Computed values

crystal, symmetry, case, method, configurational energy relative to the ordered R3m structure containing 43% unlike pairs [meV/atom]
Al2Ga2BP5, R3m, R3m order with 14% unlike pairs, r²SCAN, 1.314
MgHg2Zn2Te5, R3m, R3m order with 36% unlike pairs, PBEsol, 0.111
Ta2Nb2SiC2, R3m, R3m order with 21% unlike pairs, PET-MAD-S 1.6 (machine-learned potential), -12.62
Hg3Zn4Te7, R3m, R3m order with 29% unlike pairs, PET-OMat-S (machine-learned potential), -0.020